With DFT-HSE06, we obtain for Cl at the C position (Cl_C) in 3C-silicon carbide (F-43m, cubic) (net spin 0 μB at charge +3 and 1 μB at charge +2) a mass-weighted atomic displacement between the relaxed +3 and +2 charge states of 0.29 amu^½ Å and a largest single-atom relaxation between charge states +3 and +2 of 0.02 Å.